{"compound": "RhNiBO5", "space_group": "P-1", "method": "HSE06", "calculated gap of one spin [eV]": 1.47}
{"compound": "Pu2K3Cl8", "space_group": "Cmmm", "method": "HSE06", "calculated gap of one spin [eV]": 5.79}
{"compound": "Ruddlesden-Popper Ru3Sr4O10", "space_group": "I4/mmm", "method": "HSE06", "calculated gap of one spin [eV]": 1.33}
{"compound": "HfScCa2O6", "space_group": "P2_1/c", "method": "HSE06", "calculated gap of one spin [eV]": 6.70}